Computed values

polar orthorhombic (Pca21) HfO2, clamped to the polar phase's (111) plane at 0% biaxial strain, in its own lowest orientation by HSE06 on r²SCAN+rVV10 geometries (remark: not checked against measurements) → calculated energy gap 6.1 eV